transition-state theory on HSE06-D3(BJ)//r²SCAN+rVV10 predicts that the reaction PhSH → SPh* + H* (by S-H scission, opening one of the surface's Si-O bonds; PhSH = benzenethiol) on amorphous SiO2 with 4.1×10¹⁴ OH/cm² (cell footprint 1.45 nm², gas pressure set to 10 Pa) (remark: r2SCAN+rVV10 missed its lab check on sticking probabilities; one patch of a glass that a learned potential made; the product can fall back, so it assumes a further step that takes 1 s; the slab has a lower form; with estimated vibrations) has a log10 of the site-normalised net rate (s⁻¹) at 150 °C, parallel reactions not considered of -14.8, a log10 of the site-normalised net rate (s⁻¹) at 250 °C, parallel reactions not considered of -14.9, a log10 of the site-normalised net rate (s⁻¹) at 350 °C, parallel reactions not considered of -14.9 and a log10 of the site-normalised net rate (s⁻¹) at 450 °C, parallel reactions not considered of -15.0.
ωB97M(2)//PBE0-D3(BJ) gives the gas-phase reaction AlH2(OiPr) → AlH2(OH) + propene (remark: not checked against measurements) an enthalpy of activation, ΔH‡, at T = 298 K for one step of 260.7 kJ/mol.
RPBE//rev-vdW-DF2 gives CH2CHCH adsorbed on Al-terminated θ-CuAl2(001) (remark: the same calculation in rev-vdW-DF2 missed its lab check) a formation energy (reference species: CH4(g), H2(g)) of 3.38 eV.
r2SCAN gives a Ga atom (with a share of the trapped electrons; neighbours O at 1.89, 1.89 and 1.95 Å; nearest metal Zn at 2.53 Å; 1.45 Å from the defect) at an O vacancy (charge 0; the missing O was bonded to 1 In, 1 Ga and 2 Zn; nearest metals Ga at 1.5 Å, Zn at 1.8 Å, In at 2.3 Å, Zn at 2.6 Å and Ga at 3.4 Å) in amorphous InGaZnO4 (cooled at 270 K/ps) (remark: not checked against measurements; a learned potential made the glass; the structure isn't a minimum in HSE06; includes a lasting rearrangement of the glass; with the core hole its sign may differ) an initial-state contribution to the Ga 1s binding energy shift from the average over Ga atoms in the defect-free film of -0.30 eV and an initial-state contribution to the Ga 1s binding energy shift, referenced to the same atom with no defect present of 0.03 eV.
ωB97M-V/SMD//B3LYP-D4 gives the first transition state in the aqueous cleavage of the Si-N bond of Si(NH2)2(OH)-NHSiH3 (a cluster model of silicon nitride) by H2O2 (keeping its O-O bond) (3 further explicit waters, etchant at 1 mol/L, associative path; at this point: Si-O forms) a Si–N(leaving group) Wiberg bond index of 0.74, an intrinsic atomic orbital partial charge on the central silicon atom of 1.79 e, a leaving-nitrogen IAO charge of -1.20 e and a WBI of the forming Si–O bond of 0.18.
transition-state theory with Eckart tunneling on PW6B95-D3(BJ)//ωB97X-D3(BJ) predicts that the exchange reaction WOF4(g) + BH3(g) → WH(O)F3(g) + BH2F(g) (remark: not checked against measurements; in ωB97M-V at 300 °C it's limited by collisions, so only an upper bound; overstated, as the saddle lies below the reactants; a second search found a slower path, over a saddle) has a log₁₀ of the second-order rate constant (cm³ molecule⁻¹ s⁻¹) in the infinite-pressure limit at 100 °C of -9.2, a log₁₀ of the second-order rate constant (cm³ molecule⁻¹ s⁻¹) in the infinite-pressure limit at 200 °C of -9.3, a log₁₀ of the second-order rate constant (cm³ molecule⁻¹ s⁻¹) in the infinite-pressure limit at 300 °C of -9.4 and a log₁₀ of the second-order rate constant (cm³ molecule⁻¹ s⁻¹) in the infinite-pressure limit at 400 °C of -9.6.
HSE06-D3(BJ)//r²SCAN+rVV10 gives the etch step (*Si)2(*SiH)SiH + CF2(g) → (*Si)2SiH-CF2-*SiH (CF2 inserting into the Si-Si dimer bond) on Si(100)-(2×1), with one H on each dimer atom (1.18 nm² cell) (remark: r2SCAN+rVV10 missed its lab check on barriers) an intrinsic activation energy (relative to the adsorbed reactant) of 0.58 eV, a relative energy of the transition state, with the separated reactants as zero of 0.42 eV, an activation barrier in the reverse direction of 2.83 eV and an Ea,overall (largest rise from any state to a later one) of 0.58 eV.
optB88-vdW//rev-vdW-DF2 gives N2H4* on Br-precovered Mo(110), 6.2 Br nm⁻² (simulation cell of 1.12 nm² in the surface plane) (remark: the same calculation in rev-vdW-DF2 missed its lab check on clean surfaces) a surface binding energy of the adsorbate, Eb (negative if bound) of -1.55 eV and a change in adsorption energy relative to the clean surface (positive = weaker binding) of 0.17 eV.